Computed values

Formula  Space group  Theory  Result  observed
MgSO4  Pmn21  HSE  calculated direct band gap 7.98 eV; density ρ 3.08 g/cm³; decomposition energy ΔE_d (compound minus competing phases) 32 meV atom⁻¹  MgSO4 (orthorhombic, Cmcm): density = 2.96 g/cm³
aluminum rhodium oxide Al3RhO6  R-3, no. 148  r²SCAN  calculated direct band gap 2.85 eV  -